Crystal; Theory; Hirshfeld atomic charge on tantalum in reactant 1 [e]; Internuclear distance of the reacting B–Cl bond in the second reactant [angstrom]; MBO(B–Cl) for the reacting bond in the second reactant; B Hirshfeld charge (reactant 2) [e]
addition Ta((CH₃)₃CN)(N(CH₃)₂)3(g) + BCl₃(g) → Ta(BCl₂NC(CH₃)₃)(N(CH₃)₂)3Cl(g); ωB97X-D3(BJ); 0.67; 1.74; 1.33; 0.16